Simulation summary

We ran harmonic transition-state theory on RPBE//rev-vdW-DF2 on the surface reaction COH_ads → OH_ads + C_ads at the Al/Ru-terminated (110) surface of RuAl and found that its log10 of the forward rate constant in s⁻¹ at 200 °C is 2.5, its log10 of the forward rate constant in s⁻¹ at 300 °C is 4.3, its log10 of the forward rate constant in s⁻¹ at 400 °C is 5.5 and its log10 of the reverse reaction rate per site in s⁻¹ at unit coverages and 300 °C is 1.9. When a Zn atom (with a share of the trapped electrons; neighbours O at 1.96, 2.08 and 2.09 Å; nearest metal Zn at 2.39 Å; 1.78 Å from the defect) at an O vacancy holding one H (charge -1; as H on metal; the missing O was bonded to 1 Ga and 3 Zn; nearest metals Zn at 1.7 Å, Ga at 1.7 Å, Zn at 1.8 Å, Zn at 2.1 Å and Zn at 3.7 Å) in amorphous gallium-zinc oxide (1:1 Ga:Zn) is calculated with HSE06 on r²SCAN geometries (remark: such values missed their lab check; a learned potential made the glass; it may ionize in a larger cell; metals trap two of the electrons), the nuclear quadrupole coupling constant C_Q of ⁶⁷Zn is -22.5 MHz and the asymmetry parameter of the nuclear quadrupole interaction is 0.09. When the Fe_Ga–Li_Ga complex in wurtzite gallium mononitride (charge -1, spin 3, about Cs symmetry, nucleus: Fe with 4 N at 1.88 to 2.00 Å, part of the defect and with the most spin) is calculated with PBEsol on HSE06 geometries (remark: transition-metal guests' couplings missed their lab check; a state with opposed spins is lower; not HSE06's ground state; not a gapped ground state in this method; the orbital term is left out, and may be large), the ⁵⁷Fe Fermi contact coupling is -8.73 MHz and the anisotropic ⁵⁷Fe hyperfine coupling constant b (A∥ = a + 2b) is -0.21 MHz. When a free-standing (001) film of 6 cation layers cut from monoclinic (P21/c) Hf0.5Zr0.5O2 (Hf and Zr in alternate planes, 2×1 cell, bare, doped with 1 Ce for Hf per 53 Å² cell, dopants in the outermost cation layer at the face with the lower vacuum level before doping) is calculated with one-shot HSE06 on r²SCAN+rVV10 orbitals and geometries (remark: not checked against measurements), the solution energy per cerium atom from fluorite CeO2, releasing monoclinic HfO2 is -0.383 eV per Ce. We ran ωB97M-V/C-PCM//B3LYP-D4 on oxidation of Si(OSiH3)3-H at its Si-H bond by Cl2 in aqueous solution (Si native oxide cluster model) (single-step oxidation in 1 M etchant, 3 extra water molecules treated explicitly) (remark: this method missed its lab check; the change with temperature is unreliable) and found that its log10 k (Eyring, per bond, k in s⁻¹, 80 °C, 1 M etchant) is 3.2. When atomic Ni incorporated interstitially in a-C:H ([H] = 36 at.%) (charge state +1, ground-state site in each structural model, averaged over models) is calculated with DFT (r2SCAN) (remark: the glass is a bond-switching model), the electrons lost by Ni according to Bader charge analysis is 0.64 e and the N↑ − N↓ is 1 Bohr magnetons. When the point defect Ni_Ga in alpha-gallia (charge state -1, 2 unpaired electrons, free-carrier scattering neglected, defect concentration 1 × 10²⁰ cm⁻³, directionally averaged) is calculated with r²SCAN + T-matrix and Boltzmann transport (remark: this method missed its lab check on dopants that give free carriers; the defect's scattering is probably a little low; leaves out scattering by the defect's spin or reorientation), the relative decrease in lattice thermal conductivity κL at 300 K is 1.6 % and the thermal resistivity increment ΔW (300 K) is 1.0 m K/kW. When m-phase ZrO2 (P21/c) containing scandium at 12.5% and tungsten at 6.25% of all cations (no applied stress, one SQS realization with cell contents Zr26Sc4W2O64) is calculated with r²SCAN+rVV10, the average clamped static dielectric constant is 20.7, the smallest eigenvalue of the static εr tensor at zero strain change is 16.6, the middle eigenvalue of the static dielectric tensor at fixed strain is 21.6 and the largest principal static dielectric constant at fixed strain is 23.7. We ran DFT (r2SCAN) on the point defect Cr_Nb in niobium subnitride [P-31m, No. 162] (chemical-potential range limited by precipitation of the pure elements or by vacancies forming spontaneously, without other compounds as competing phases) (remark: not checked against measurements) and found that its defect formation energy of dissolved Cr, Nb-rich chemical potentials, bulk Cr reference is 1.48 eV and its defect formation energy of dissolved Cr, N-rich chemical potentials, bulk Cr reference is -0.10 eV. We ran DFT (r2SCAN) on the Ga_Hf–W_Hf complex in ordered Hf0.5Zr0.5O2 [Pc, No. 7] (ordered alloy, lowest-energy configuration for each charge state) (remark: not checked against measurements) and found that its defect relaxation volume in charge state -1 at EF = E_VBM is -2.9 Å3 and its trace of the relaxation volume tensor for q = -1, EF at the CBM is -5.0 Å3. We ran r²SCAN with semicore states on an O atom (bonded to 3 In and 1 Ga at 1.89 to 2.50 Å) in amorphous 3:2:1 indium-gallium-zinc oxide (melt-quench model no. 6, without defects) (remark: such values missed their lab check; a learned potential made the glass; the sign means little, as η is near 1) and found that its C_Q (e²qQ/h) of ¹⁷O is 2.89 MHz. When a Ga atom (bonded to 4 O at 1.80 to 1.88 Å) in amorphous In-Ga oxide (In:Ga = 1:2) (defect-free, quenched sample 8) is calculated with r²SCAN with semicore states (remark: such values missed their lab check; a learned potential made the glass), the ⁷¹Ga C_Q is 23.9 MHz. When I on Sb's site in Al2SbAs [P-4m2] (an ordered alloy, with the pure elements as reservoirs) is calculated with r²SCAN+rVV10 with HSE06 band edges (remark: not checked against measurements), the midgap formation energy is 1.04 eV and the q minimizing the formation energy E_f(q) at EF = Eg/2 above the VBM is 2 e. We ran r²SCAN+rVV10 on a surface O atom (bonded to 2 Zr, and to C of the adsorbate; 0.6 Å below the adsorbate-free surface's top heavy atom) beside intact adsorbed CF3COOH on surface-hydroxylated m-ZrO2(-111) (4.5 OH_br/nm²) (0.75 nm⁻² coverage) (remark: at best metastable, as a reacted form is lower; a bond of the surface opens) and found that its shortest O–Zr bond length is 2.21 Å, its d_max(O–Zr) is 2.24 Å and its surface–adsorbate O–C bond length is 1.40 Å. When the aqueous equilibrium [Ge(HPO4)(OH)3]⁻ + H3PO4 + H2O ⇌ [Ge(H2PO4)2(OH)3(H2O)]⁻ (ligand, in any protonation state: phosphate) is calculated with ωB97M-V/SMD//B3LYP-D4 with 12 explicit outer waters (remark: not checked against measurements, and ωB97M-V/SMD's mean absolute error on binding constants is 2.5 log units), the logarithmic equilibrium constant log K at 25 °C is 5.5 and the standard Gibbs free energy change for the reaction at 25 °C is -31.5 kJ mol⁻¹. We ran rev-vdW-DF2 on H elimination from adsorbed Rh(hfac)(CO)2, Rh(hfac)(CO)2* → Rh(CF3C(O)CC(CF3)O)(CO)2* + H*, on Rh(111) at an Al precoverage of 11.4 nm⁻² (1.57 nm² cell, hfac: hexafluoroacetylacetonate) (remark: this method missed its lab check on clean surfaces' barriers; the layer has a lower arrangement that the search missed; the surface itself rearranges; the layer rearranges into a higher form than its reference, and a lower one may exist; the search may have missed a lower arrangement of the layer) and found that its energy of the activated complex relative to the reactant in the gas phase is -3.15 eV. We ran r²SCAN+rVV10 on a single adatom of Co on Al(111) with one quarter of its top-layer sites taken by Zr (remark: the adatom is metastable, as it's lower once it enters or rearranges the surface; functionals disagree on its spin; the added element's arrangement is assumed) and found that its nearest-neighbour distance to Al at the preferred adsorption site is 2.35 Å, its perpendicular height over the clean surface's highest atom, in the most favorable site is 1.40 Å and its unsigned Hirshfeld spin moment of the adatom in its ground-state adsorption site is 1.91 Bohr magnetons. When Ir in place of one Mo atom 4.6 Å below the Mo(100) surface is calculated with BEEF-vdW on rescaled rev-vdW-DF2 geometries (remark: the same calculation in rev-vdW-DF2 missed its lab check on pure metals), the substitutional energy of Ir at the Mo site (μ_Ir and μ_Mo from the pure solids) is 0.08 eV. When the reaction O2* → 2 O* on Al-terminated D023-ZrAl3(110) is calculated with rev-vdW-DF2 (remark: this method missed its lab check; it probably has a faster way to split; no saddle, as the path falls straight to the products; a reactant or product has no intact minimum), the E_max(proposed path) − E(gas-phase reactant) is -3.30 eV. We ran DFT (r2SCAN) on hafnium(III) nitride [Fm-3m, No. 225] (shear plane (111), shear direction [11-2], remaining stresses zero) (remark: past the first instability in r2SCAN) and found that its Cauchy shear stress at 49% shear strain is 41.7 GPa. When CH4* decomposition into CH3* and H* on iridium (211) precovered with 8.2 CH3 nm⁻² (cell cross-section 1.09 nm^2) is calculated with optB88-vdW//rev-vdW-DF2 (remark: the same calculation in rev-vdW-DF2 missed its lab check on clean surfaces' barriers; the barrier may be too high, as the path starts above the reactants' lowest state), the activation barrier relative to the adsorbed reactant is 1.45 eV, the reverse reaction barrier with respect to separately adsorbed products is 0.59 eV, the energy of the activated complex relative to the reactant in the gas phase is 1.26 eV and the ΔΔE_TS (covered − clean, each vs. gas phase) is 1.18 eV. When an O atom (bonded to 2 Ga and 1 Zn; to 2 Ga and 2 Zn without the defect; 3.25 Å from the defect) at an O vacancy (charge +2; the missing O was bonded to 1 Ga and 2 Zn; nearest metals Zn at 1.9 Å, Ga at 2.2 Å, Zn at 2.6 Å, Ga at 3.2 Å and Ga at 3.9 Å) in amorphous gallium-zinc oxide (1:2 Ga:Zn) is calculated with HSE06 on r²SCAN geometries (remark: such values missed their lab check; a learned potential made the glass; includes a lasting rearrangement of the glass), the C_Q (e²qQ/h) of ¹⁷O is 5.79 MHz. When B on Si's site next to Si on N's site in β-Si3N4 [P63/m] (on the N site with 3 Si neighbours at a mean 1.73 Å, net spin 0 μB at charge +2 and 1 μB at charge +1) is calculated with DD-r²SCAN (remark: such barriers missed their lab check, and real ones can be far lower), the Marcus-theory energy barrier to electron capture, initial charge +2 is 2.01 eV, the classical h⁺ capture barrier (CCD curve crossing, q_initial = +1) is 0.18 eV and the activation barrier for capture of a hole at charge +1, Marcus model is 0.04 eV. When the reaction SiHCH3* → SiCH3* + H* on Si/Ti-terminated C54-TiSi2(131) (axes a < b < c) is calculated with optB88-vdW//rev-vdW-DF2 (remark: not checked against measurements), the reaction energy with each species adsorbed separately is 0.09 eV. We ran DFT (r2SCAN) on Si on Hf's site next to interstitial O in HfO2 [Pca21] (charge -2, at a 3-fold site of O, C1 symmetry, atom: the defect's O, with 1 Si, 2 Hf and 6 O as neighbours) and found that its largest eigenvalue of the on-site force-constant matrix (all other atoms held fixed) is 31.8 eV/Å², its self-force constant along the middle principal axis with the rest of the lattice frozen is 18.6 eV/Å² and its lowest eigenvalue of the single-atom Hessian (all other atoms frozen) is 7.12 eV/Å². When an O atom (bonded to 4 In; 3.57 Å from the defect) at interstitial H (charge -1; as a hydroxyl; nearest metals In at 2.4 Å, Zn at 2.5 Å, In at 2.7 Å, In at 2.9 Å and In at 2.9 Å) in amorphous indium-zinc oxide (5:1 In:Zn) is calculated with DFT (r2SCAN) (remark: not checked against measurements; a learned potential made the glass; it may ionize in a larger cell; metals trap two of the electrons, and in HSE06 such forms are almost never as stable as charge +1; without the cell's charged background, about 0.2 eV higher per unit of positive charge; with the core hole its sign may differ), the initial-state contribution to the O 1s binding energy shift from the average over O atoms in the defect-free film is 0.06 eV and the change in the atom's initial-state O 1s binding energy on introducing the defect is -0.10 eV. We ran r²SCAN+rVV10 on a shorted capacitor of tetragonal (P42/nmc) Hf0.5Zr0.5O2 (100) between O-ended IrO2(100) electrodes (8 cation planes thick, ordered alloy, clamped to the polar phase's lattice, pseudocubic indices, fourfold axis in the plane along the polar phase's long axis, rutile IrO2 strained to fit the film, abrupt single-domain model) (remark: not checked against measurements; an electrode reconstructed) and found that its magnitude of the normal component of the electric field within the film is 0.0 MV/cm. When gaseous NiPr2 (name: diisopropylaminyl radical) is calculated with binary-encounter-Bethe (BEB) theory on G0W0 levels//ωB97X-D3(BJ) (remark: not checked against measurements), the electron energy E_max at peak ionization cross section is 74 eV. When Cd diffusing by the vacancy mechanism in zirconium(IV) carbide [Fm-3m, No. 225] (substituting for C, as a complex with a vacant C site) is calculated with RPBE on r²SCAN geometries (remark: not checked against measurements; activation energies built on it missed their lab check), the Em (3D) is 3.14 eV and the highest transition-state energy among the impurity hops, referenced to the ground-state impurity–vacancy complex is 2.02 eV. When an intact Hf–O bond close to the interface between amorphous HfO2 and the amorphous SiO2 beneath it (model 2) (0.9 Å into the amorphous HfO2 from interface 1, total charge 0, reaction: among the atoms of Hf-O + H2, a step that breaks Hf-O and H-H and forms Hf-O, Hf-H, Hf-O and O-H) is calculated with HISS (remark: one path at one site in one model; may include a change elsewhere in the stack; the end differs between HSE06 and r2SCAN; not checked against measurements), the energy of the final state with respect to the neutral site plus free H2 is 1.24 eV. We ran transition-state theory on RPBE//r²SCAN+rVV10 on the etch step (*Si)SiCl3 + Cl(g) → *Si• + SiCl4(g) (Cl• breaking the last Si-Si back bond; once the site has reacted with 2 Cl2) on Si0.5Ge0.5(100)(2×1) with one Cl per dimer atom (initial bonded neighbors of one Si at the site: Cl 2.05 Å, Cl 2.06 Å, Cl 2.06 Å, Si 2.46 Å, 1.22 nm² slab cell) (remark: r2SCAN+rVV10 missed its lab check on barriers; includes the strain of a crowded layer; one random arrangement of the alloy; semilocal DFT tends to lower or remove radicals' barriers) and found that its log10(k/s⁻¹) from the adsorbed state at 25 °C is 4.3 and its log10(k/s⁻¹) from the adsorbed state at 250 °C is 7.7. We ran r²SCAN+rVV10//rev-vdW-DF2 on Si2H6(ads) → SiH3SiH2(ads) + H(ads) on Me-amd-precovered (2.4 nm⁻²) Ru(10-15) (1.69 nm² cell, Me-amd: N,N'-dimethylacetamidinate) (remark: the same calculation in rev-vdW-DF2 missed its lab check on clean surfaces' barriers; an adsorbate has partly split; an adsorbed state may be short-lived; it may split as it lands) and found that its activation barrier relative to the adsorbed reactant is 0.08 eV.